Simulation summary

* gaseous Rh(C5Me5)(C2H4), name: (ethylene)(pentamethylcyclopentadienyl)rhodium: ωB97M-V//ωB97X-D3(BJ) C 2p character of the vertically ionized orbital 53 %, Rh 4d character of the vertically ionized orbital 39 %, H 1s character of the vertically ionized orbital 6 %, root-mean-square (RMS) radius of the orbital from which the electron is removed in vertical ionization 2.0 Å